Calculated properties

## In5Sb (space group P-42m)
r²SCAN+rVV10 results
volume: 26.6 Å^3/atom

## In2SSe (space group C2/c)
DD-r²SCANH with spin-orbit coupling results
excess of the smallest direct bandgap over the fundamental bandgap at the DD-r2SCANH level: 0.96 eV

## Fe4LiSi4Sr (space group P4/mmm)
r²SCAN results
density: 4.61 g/cm3
cohesive energy of the solid: 4.22 eV atom⁻¹
N(EF): 0.325 per eV per atom

## B10N2Zr7 (space group P-3m1)
r²SCAN results
computed electronic band gap: 0.00 eV

## BiKP2Se6 (space group Pc)
r²SCAN+rVV10 results
density: 4.91 g/cm3
cohesive energy of the solid: 3.16 eV atom⁻¹

## Cs3CuPdS4 (space group Cmc21)
r²SCAN results
density: 4.13 g/cm3
formation energy ΔEcp relative to the most competing phases: 28 meV atom⁻¹
cohesive energy of the solid: 3.35 eV atom⁻¹

## enargite-type copper(I) tetrathiophosphate
HSE06 results
computed minimum direct band gap: 2.37 eV

## AlCu2GaTe4 (space group I-42m)
HSE06 results
formation energy per atom: -0.46 eV atom⁻¹